{"formula": "atomic Br adlayer on Si-terminated TiSi(210) (b < c < a)", "case": "0.97 nm² cell", "xc": "rev-vdW-DF2", "work function at an adsorbate density of 6.2 nm⁻² [eV]": 5.24, "mean net charge per adsorbate from Bader analysis, coverage 6.2 per nm² [e]": -0.52, "work function at an adsorbate density of 7.2 nm⁻² [eV]": 5.35, "mean net charge per adsorbate from Bader analysis, coverage 7.2 per nm² [e]": -0.51, "work function at an adsorbate density of 8.2 nm⁻² [eV]": 5.12, "mean net charge per adsorbate from Bader analysis, coverage 8.2 per nm² [e]": -0.50}
{"formula": "the aqueous equilibrium [SbF3(OH)]⁻ + HF ⇌ [SbF4(H2O)]⁻", "xc": "ωB97M-V/SMD//B3LYP-D4 with 12 explicit outer waters", "remark": "not checked against measurements, and ωB97M-V/SMD's mean absolute error on binding constants is 1.8 log units", "decadic logarithm of Keq at 25 °C": 6.5, "standard free energy of reaction (ΔG°_r, 25 °C) [kJ mol⁻¹]": -36.9}
{"formula": "α-alumina", "case": "Fe interstitial, charge -1, spin 1/2, about C1 symmetry, nucleus: Al with 6 O at 1.73 to 2.02 Å, 4.49 Å from the atom with the most spin", "xc": "HSE06 hybrid DFT", "remark": "this charge is never the stable one", "²⁷Al nuclear quadrupole coupling constant (NQCC) [MHz]": -12.1, "η": 0.15, "site spin magnetisation (Voronoi-cell integration) [electrons]": -0.003, "s contribution to the site's PAW-sphere spin magnetisation [electrons]": -0.002, "p-orbital spin population in the atom's PAW sphere [electrons]": -0.002, "atomic d spin population ρd (PAW sphere) [electrons]": -0.001}
{"formula": "transition state of the gas-phase protolysis Rh(C2H4)2Cp + HCOOH → Rh(C2H4)2(HCOO) + CpH", "case": "singlet path", "xc": "ωB97X-D3(BJ)", "magnitude of the imaginary wavenumber [cm^-1]": 1525, "net charge of the first reactant fragment from Hirshfeld population analysis [e]": 0.10}
{"formula": "silicon (Si)", "sg": "Fd-3m", "case": "CTB on (111)", "xc": "r2SCAN meta-GGA", "remark": "not checked against measurements", "planar fault energy [mJ/m²]": 18.8, "unrelaxed fault energy [mJ/m²]": 21.0}
{"formula": "Ir(111)-(2×2) with 0.25 ML of O in fcc sites", "case": "surface O atom (bonded to Ir, and to Hf of the adsorbate; 0.8 Å above the adsorbate-free surface's top heavy atom) beside intact adsorbed HfI4, coverage 0.98 per nm²", "xc": "r2SCAN+rVV10", "remark": "partly dissociated, with a bond stretched by over 18%; at best metastable, as a reacted form is lower; a bond of the surface opens", "d_O-Ir [Å]": 2.04, "O–Hf(ads) bond length [Å]": 1.86}
{"formula": "substitutional N at the O site in amorphous Ga2O3", "case": "at an O site originally bonded to Ga at 1.90 Å, Ga at 1.90 Å, Ga at 1.98 Å", "xc": "HSE06 hybrid DFT", "remark": "a learned potential made the glass; not checked against measurements, and a related check on crystals missed; the RPA puts such levels lower in energy; one site in one model", "(+/−) transition level below the conduction band [eV]": 1.96}
{"formula": "vertical heterostructure of one BN monolayer on one polar α-In2Se3-type Al2Se3 monolayer", "case": "√7×√7 on √3×√3 cells, rotated by 11°, the polar layer strained to fit, the polar layer's dipole away from BN, which lies on its sixfold side", "xc": "rev-vdW-DF2", "remark": "not checked against measurements", "energy of the valence band top measured from the vacuum level above [eV]": -6.015, "conduction-band minimum (CBM) measured from the upper-surface vacuum level [eV]": -4.979}
{"formula": "layered hexagonal (held flat) GaN with Ca on 8.33% of the cation sites and Ti on 8.33% of the cation sites", "case": "stress-free, one quasi-random Ga40Ca4Ti4N48 cell", "xc": "r2SCAN+rVV10", "remark": "not checked against measurements", "a-axis lattice constant [Å]": 3.381, "lattice constant c [Å]": 4.618}
{"formula": "gallium phosphide (GaP)", "sg": "F-43m", "case": "Ca_Ga at the (111) CTB, a rotation twin, charge -1", "xc": "r2SCAN (VASP)", "remark": "not checked against measurements; uncertain by about 0.005 eV from the potential step across the fault", "dopant segregation energy at the site closest to the fault plane, taken from the side of the polar fault with the lower dopant energy, negative values meaning segregation is favored [eV]": -0.058, "minimum segregation energy over sites near the planar fault, for the side of the polar fault on which the defect has the lower energy, negative if bound to the fault [eV]": -0.126}
{"formula": "gas-phase dissociative ionization e⁻ + GeCl3(dmp) → GeCl2(dmp)⁺ + Cl + 2 e⁻", "case": "dmp: 3-dimethylaminopropyl", "xc": "B2GP-PLYP-D3(BJ)//ωB97X-D3(BJ)", "remark": "not checked against measurements", "thermodynamic threshold energy at 0 K [eV]": 8.98}
{"formula": "amorphous HfO2 surface with an OH density of 6.7 nm⁻²", "case": "MoO2Br2 adsorbed, 1.19 nm² cell, gas at 10 Pa", "xc": "transition-state theory on ωB97M-V//r2SCAN+rVV10", "remark": "not checked against measurements; one patch of a glass that a learned potential made", "log10(θ) at adsorption-desorption equilibrium for the intact molecule, 250 °C, reactions ignored": 0.0}